Computed values

According to LAK, Ta5CoSi2 (space group P-4m2, no. 115) has an average DOS within approximately ±0.2 eV of the Fermi level of 0.579 states/eV per atom.
At the LDA (VWN) level, Pt2Si3 (space group P6_3/mmc, no. 194) shows an average DOS within approximately ±0.2 eV of the Fermi level of 0.304 states/eV per atom.
At the DFT (PBEsol) level, bcc hafnium shows an average DOS within approximately ±0.2 eV of the Fermi level of 1.759 states/eV per atom and a Fermi-surface average of vF of 4.165 10⁵ m/s.
According to MGGAC, TiAu6Zn (space group P4/mmm, no. 123) has an average DOS within approximately ±0.2 eV of the Fermi level of 0.544 states/eV per atom, a spin polarization near EF of 11.82 % and a largest on-site spin moment of 1.114 μB.
According to r2SCAN+D3(BJ), FeV2S6 (space group C2/m, no. 12) (uniaxially strained by +2% along [010], zero transverse strain) has an average DOS within approximately ±0.2 eV of the Fermi level of 0.320 states/eV per atom, a strain energy per atom of 1.959 meV per atom and a uniaxial stress σ (positive in tension) of 2.183 GPa.
According to DFT (PBEsol), Ir2Mo2Si3Ge (space group P4mm) has an average DOS within approximately ±0.2 eV of the Fermi level of 0.665 states/eV per atom.
According to r2SCAN+rVV10, Ga3Te2Se2 (space group C2/m, no. 12) has an average DOS within approximately ±0.2 eV of the Fermi level of 0.211 states/eV per atom.
According to optB86b-vdW, Nb4B2TiSe (space group P-6m2, no. 187) has an average DOS within approximately ±0.2 eV of the Fermi level of 0.732 states/eV per atom.
According to HSE06 hybrid DFT, IrPt4Al5 (space group P4/mmm) has an average DOS within approximately ±0.2 eV of the Fermi level of 0.302 states/eV per atom.
At the DFT (PBEsol) level, Y2Cu2In (space group P4/mbm, no. 127) (+1.6% [110] uniaxial strain) shows an average DOS within approximately ±0.2 eV of the Fermi level of 0.768 states/eV per atom, a strain energy per atom of 1.276 meV per atom and a uniaxial stress σ (positive in tension) of 1.268 GPa.
According to r2SCAN+SOC, Sc4SnSe3 (space group Cmmm, no. 65) (under biaxial strain of -2.25% in the (010) plane) has an average DOS within approximately ±0.2 eV of the Fermi level of 0.432 states/eV per atom.
At the DFT-LDA level, Pt4Ru5 (space group I4/mmm) (remark: doubtful: the k-mesh, or the interpolation on it, may be too coarse) shows an average DOS within approximately ±0.2 eV of the Fermi level of 1.188 states/eV per atom.